Computed values

With DFT-HSE06, we obtain for AlBSb₂ [R3m] (remark: doubtful) a calculated energy gap of 0.40 eV.
Calculations on Al₂SSe₂ [I4₁md] (at p = 2 GPa) with DFT-HSE06 yield an atomic volume of 25.7 A^3/atom.
With SevenNet-l3i5 (machine-learned potential), we obtain for VGaMg₂O₆ [R3] a modulus of rigidity (Hill average) of 57.75 GPa, a Hill-averaged Young's modulus of 153.5 GPa, an elastic stiffness constant C11 of 256.0 GPa, an elastic stiffness constant C12 of 133.5 GPa, an elastic stiffness constant C13 of 87.05 GPa and an elastic stiffness constant C33 of 228.0 GPa.
With MACE-MPA-0 (machine-learned potential), we obtain for Co₄TiZrSc₂ [P4/mmm] (under biaxial strain of +1.2% in the (100) plane) an atomic volume of 15.1 A^3/atom.
With DFT-r2SCAN, we obtain for Ta4BC [P4/mbm] an elastic stiffness constant C33 of 450.7 GPa, an elastic stiffness constant C44 of 151.9 GPa, a ν (Hill average) of 0.235, a longitudinal wave speed c_L in a polycrystal of 5.650 km/s, a transverse sound velocity v_t of the polycrystalline aggregate of 3.326 km/s and a Debye temperature derived from elastic moduli of 463.8 K.
With rev-vdW-DF2, we obtain for ScHSSe [Cmc21] (+1% biaxial strain in the (010) plane) a hole effective mass m_h* harmonically averaged over directions of 0.497 m0, a median energy of optical transitions of 4.443 eV, an E_strained − E_unstrained of 1.321 meV/atom and an average in-plane stress (σ_xx + σ_yy)/2 (tensile > 0) of 1.041 GPa.
Calculations on CrNiCo4Al2 [R-3m] with PET-OMat-S (machine-learned potential) yield a formation energy of -0.22 eV/atom.
Calculations on SnSi₃C₂Ge₂ [Cm] with WC yield an average DOS within approximately ±0.2 eV of the Fermi level of 0.244 states/eV per atom.
Calculations on Ag₅Eu₄Sr [P4/mmm] (lattice fixed to that of SrCa₄Ag₅) with DFT-r2SCAN yield a spin polarization near the Fermi level of 36.01 %, a modulus of rigidity (Hill average) of 19.24 GPa, a Hill-averaged Young's modulus of 51.09 GPa, an elastic stiffness constant C11 of 65.51 GPa, an elastic stiffness constant C12 of 42.71 GPa and an elastic stiffness constant C13 of 40.49 GPa.
With DFT-PBEsol, we obtain for Ir₆WNb [P6̄m2] a formation energy of -0.51 eV/atom.
Calculations on PbGeSi₄N₈ [I4̄] (strained +4.5% in shear between [100] and [001]) with DFT-HSE06 yield a mean nearest-neighbour distance of 1.761 Å, a smallest first-neighbour distance of germanium of 1.874 Å and a distance from germanium to the furthest atom in its first coordination sphere of 1.919 Å.
Calculations on CdMgSe₂ [Amm2] ((100) plane strained biaxially by +1%, remaining dimensions unchanged) with HSE06+BSE yield a median energy of optical transitions of 5.109 eV.
Calculations on Sn₆AuCo₃ [R3̄m] with DFT-r2SCAN yield an average DOS within approximately ±0.2 eV of the Fermi level of 0.511 states/eV per atom.
When unstrained PdS (tetragonal, P42/m) is measured, the density is 6.7 g/cm³ (298 K). With DFT-PBEsol, we obtain for palladium sulfide [P6₃/mmc] (under biaxial strain of -1% in the (0001) plane) a unit-cell parameter a of 3.551 Å, a lattice parameter c of 5.713 Å, a D_calc of 7.372 g/cm^3, a mean nearest-neighbour distance of 2.499 Å, a smallest first-neighbour distance of palladium of 2.499 Å and a distance from palladium to the furthest atom in its first coordination sphere of 2.857 Å.
With HSE06+D3(BJ), we obtain for TiAsTe₄ [P2/m] a calculated energy gap of 0.00 eV.
With DFT-PBEsol, we obtain for NpFe2Si2 [I4/mmm] a magnetic moment of 0.54 Bohr magnetons per atom.
Calculations on Na6CdSn2 [C2/m] with DFT-r2SCAN yield an average DOS within approximately ±0.2 eV of the Fermi level of 0.077 states/eV per atom.
With r²SCAN0+SOC, we obtain for In₂O₆BrCl [R3m] a calculated lowest direct band-gap energy E_dir of 5.427 eV.
Calculations on HgMgS₂ [P3m1] (at p = 2 GPa) with DFT-r2SCAN yield a calculated lowest direct band-gap energy E_dir of 1.239 eV.
Calculations on Ti₃HfO₈ [R3̄m] with DFT-PBEsol yield an electron band mass of 0.91 m0.
With DFT-PBEsol, we obtain for TiZrHf₂O₈ [P4̄2m] a calculated lowest direct band-gap energy E_dir of 3.407 eV.
With SevenNet-l3i5 (machine-learned potential), we obtain for Ag₄Au₃ [Immm] an atomic volume of 18.1 A^3/atom.
Calculations on Al₃N₂As [I4̄m2] (under biaxial strain of -1.5% in the (001) plane) with DFT-PBEsol yield an average DOS within approximately ±0.2 eV of the Fermi level of 0.174 states/eV per atom, an E_strained − E_unstrained of 0.652 meV/atom and an average in-plane stress (σ_xx + σ_yy)/2 (tensile > 0) of -0.635 GPa.
With r²SCAN+rVV10, we obtain for C₁₂H₂₀CoN₂O₁₂ [C2/m] (at p = 2 GPa) (remark: without LO-TO splitting) a highest phonon wavenumber at q = 0 (without LO–TO splitting) of 3498 1/cm.